DFT results

Ta3Mo (space group Fm-3m), (110) surface, 6.9 Å film; r2SCAN; average nearest-neighbor distance: 2.766 Å; geometric slab thickness excluding atomic radii: 4.671 Å; shortest interatomic contact: 2.745 Å